compound	case	method	remark	result
Sn replacing Al at the (211) twin in θ CuAl2	one solute atom per 0.74 nm²	PBEsol	not checked against measurements	segregation energy from a substitutional site in bulk CuAl2 (negative if bound) (most stable site) -0.10 eV
hydroxylated ZnO (wurtzite) (0001), 5.6 bridging OH/nm^2	reaction OH* + EtSH → SEt* + H2O (surface group's replacement), 1.08 nm² cell	r²SCAN+rVV10	the polar slab has an unscreened field; the saddle covers only a later part of the step	Zn-S distance at the transition state (a bond that the reaction forms) 2.46 Å; H-O distance at the transition state (a bond that the reaction forms, shorter of two) 0.97 Å; H-O distance at the transition state (a bond that the reaction forms, longer of two) 1.18 Å; S-H distance at the transition state (a bond that the reaction breaks) 2.46 Å; O-H distance at the transition state (a bond that the reaction breaks) 1.25 Å; Zn-O distance at the transition state (a bond that the reaction breaks, shortest of 3) 1.98 Å
gas-phase reaction Ti(CH2Ph)Cl3 → TiCl3 + CH2Ph	-	ωB97M-V//PBE0-D3(BJ)	unsure, as CCSD(T) disagrees	bond dissociation enthalpy at 298 K 162.3 kJ/mol; Gibbs energy of reaction at 298 K and 1 bar 110 kJ/mol; Gibbs energy of reaction at 500 K and 1 bar 71 kJ/mol; Gibbs energy of reaction at 700 K and 1 bar 34 kJ/mol
reaction 5/13 Al3Ta(s) + AlH(CH3)2(g) → 7/13 Al4C3(s) + 5/13 TaC(s) + 7/2 H2(g)	-	optB88-vdW//rev-vdW-DF2	this method missed its lab check, putting depositions too far uphill	electronic reaction energy -0.63 eV; reaction free energy with each gas at 1 bar (200 °C) -2.07 eV; reaction free energy with each gas at 1 bar (300 °C) -2.26 eV; reaction free energy with each gas at 1 bar (400 °C) -2.46 eV